Computed values

According to r2SCAN with a full core hole, an O atom (neighbours Zn at 1.92 Å (which has 4 O), Zn at 1.95 Å (5 O), In at 2.33 Å (5 O)) in amorphous InGaZnO4 (cooled at 3 K/ps) (defect-free, quenched sample 2, 1 eV broadening, energy scale calibrated to ZnO's measured peak) (remark: such values missed their lab check; a learned potential made the glass) has an onset of the O K-edge absorption (where the cross-section reaches 0.25 Mb) of 531.18 eV, a centroid of the O K-edge absorption (over 528 to 548 eV) of 538.51 eV, a peak energy of the O K-edge absorption (1st of 3 peaks) of 532.9 eV, a peak energy of the O K-edge absorption (2nd of 3 peaks) of 539.0 eV and a peak energy of the O K-edge absorption (3rd of 3 peaks) of 543.8 eV.